Calculated properties

Q: What does DFT (r2SCAN) give for trigonal Sn3Pt2PdTi3 [P3m1, trigonal]?
A: The net magnetization is 0.00 μB/atom.